First-principles data

Formula; System; Method; Remark; Result
(2×2)-O/Ru(0001) (0.25 ML, hcp hollow); "C atom (bonded to 2 H and 2 C; one of 2 alike) of intact adsorbed BuSH, θ = 0.99 nm⁻²"; PBEsol ΔSCF on r2SCAN+rVV10 geometries; "its lab check passed, but had no case like this; the hole is probably overscreened in this small cell"; C 1s core-level binding energy relative to E_F (calibrated against one experimental peak) 284.72 eV
copper interstitial in amorphous LaAlO3; charge state q = -1, electron chemical potential at midgap, average over the cells' most stable sites; PBEsol on r2SCAN geometries; "not checked against measurements; a learned potential made the glass"; "heat of solution relative to bulk Cu 3.08 eV; solution energy referenced to the isolated Cu atom -1.00 eV"